| compound | space group | system | theory | result | lab value |
|---|---|---|---|---|---|
| YNi$_{2}$B$_{2}$ | C2/c | - | GGA-PBE | cell parameter a 8.392 angstrom; b 5.277 angstrom; c-axis length 6.847 angstrom; conventional unit cell angle β 126.9 ° | - |
| cubic GeTe | Fm-3m | - | r2SCAN meta-GGA | cell parameter a 5.960 angstrom; mass per unit volume 6.283 g/cm³; mean NN distance 2.980 angstrom | a = 6.01 Å (β, rock-salt, high-temperature phase, stable above 630-700 K), density 6.19 g/cm³ (β, cubic) |
| In4SbAs2P | P-42m | -3% biaxial strain in the (110) plane | GGA-PBEsol | cell parameter a 6.143 angstrom; c-axis length 5.947 angstrom; mass per unit volume 5.646 g/cm³; mean NN distance 2.589 angstrom; minimum first-shell coordination distance d$_{min}$ of As 2.609 angstrom; maximum first-shell As–neighbour separation r$_{max}$ 2.637 angstrom | - |
| SnGeSi2O8 | Immm | at 3 GPa | GGA-PBEsol | cell parameter a 5.737 angstrom; b 6.126 angstrom; c-axis length 6.280 angstrom; mass per unit volume 5.650 g/cm³; mean NN distance 1.819 angstrom; minimum first-shell coordination distance d$_{min}$ of O 1.775 angstrom | - |
| NiSiAs | F$\bar{4}$3m | - | DFT-LDA | cell parameter a 5.593 angstrom; mass per unit volume 6.138 g/cm³; mean NN distance 2.422 angstrom | - |
| GeBi2S2Te2 | R3m | - | rev-vdW-DF2 | cell parameter a 4.129 angstrom; c-axis length 39.12 angstrom; mass per unit volume 6.985 g/cm³; mean NN distance 2.855 angstrom | - |
| RuNiSi$_{2}$ | P4/mmm | - | GGA-PBEsol | cell parameter a 2.913 angstrom; c-axis length 5.533 angstrom; mass per unit volume 7.636 g/cm³; mean NN distance 2.459 angstrom | - |
| Sr$_{2}$SnZrO$_{6}$ | Pmm2 | at 12 GPa | GGA-PBEsol | cell parameter a 4.014 angstrom; b 7.987 angstrom; c-axis length 4.027 angstrom; mass per unit volume 6.188 g/cm³; mean NN distance 2.140 angstrom; minimum first-shell coordination distance d$_{min}$ of Sn 1.976 angstrom | - |
| Ni$_{3}$Ag$_{3}$Sn$_{2}$ | P4mm | at 4 GPa | GGA-PBEsol | cell parameter a 3.979 angstrom; c-axis length 7.479 angstrom; mass per unit volume 10.34 g/cm³; mean NN distance 2.627 angstrom; minimum first-shell coordination distance d$_{min}$ of Ni 2.529 angstrom; maximum first-shell Ni–neighbour separation r$_{max}$ 3.202 angstrom | - |
| VMnAl$_{2}$B$_{2}$ | Amm2 | +1% biaxial strain in the (001) plane | GGA-PBEsol | cell parameter a 2.987 angstrom; b 3.055 angstrom; c-axis length 13.68 angstrom; mass per unit volume 4.828 g/cm³; mean NN distance 2.042 angstrom; minimum first-shell coordination distance d$_{min}$ of B 1.732 angstrom | - |
| TaWMo$_{2}$ | P2/m | -1% biaxial strain in the (001) plane | r2SCAN meta-GGA | cell parameter a 2.747 angstrom; b 4.445 angstrom; c-axis length 5.341 angstrom; mass per unit volume 14.37 g/cm³; mean NN distance 2.733 angstrom; minimum first-shell coordination distance d$_{min}$ of Mo 2.728 angstrom | - |
| HfSnO4 | Cmmm | +2% uniaxial strain along [010] | GGA-PBEsol | cell parameter a 6.786 angstrom; b 6.961 angstrom; c-axis length 3.176 angstrom; mass per unit volume 7.997 g/cm³; mean NN distance 2.075 angstrom; minimum first-shell coordination distance d$_{min}$ of O 2.062 angstrom | - |